Calculated properties

Crystal; Space group; System; experiment; Functional; Calculated band-gap energy [eV]
K2SrCd2O4; C2/m; (010) surface, 5.6 Å film; -; DFT (PBEsol); 1.51
hexagonal Al3ZnMg3Ge2; P-62m; (10-10) slab, film thickness 5.8 Å; -; r2SCAN meta-GGA; 0.00
triclinic PbSn2Ge2STe4; P1; -; -; PBEsol0; 1.39
orthorhombic Cu5Pt6As; Immm; -; -; HSE06 hybrid DFT; 0.00
monoclinic CrTl2AgCl6; C2/m; -; -; PBEsol+DMFT; 1.76
PbO; P4/nmm; -; band gap = 1.9 eV (tetragonal, indirect); HSE06+D3; 2.15
tetragonal GaCuPt2; I4/mmm; (100) slab, film thickness 4.0 Å; -; MS-PBEl; 0.00
monoclinic Pt2Sn3S10; C2/m; -; -; HISS; 2.45
Mg2Ga2S5; P-3m1; sheet, 2 layers; -; HISS; 3.01
monoclinic GaCdAgTe3; Cm; (010) slab, film thickness 8.9 Å; -; WC; 1.40
monoclinic Bi2AuAgCs4; C2/m; -; -; PBE0; 1.95
Zr3RuRh2; P-3m1; (10-10) surface, 4.0 Å film; -; HSE06 hybrid DFT; 0.00